Simulation summary

1. Sn-doped monoclinic Hf0.5Zr0.5O2 (P21/c) with 6.25% of cation sites substituted, Hf15Zr15Sn2O64 SQS supercell, one configuration, matched to the polar phase's (111) plane at +2% biaxial strain, own lowest-energy orientation: r2SCAN+rVV10 mean BEC of Sn 4.58 e, mean BEC of Hf 5.19 e, mean BEC of Zr 5.26 e, mean BEC of O -2.59 e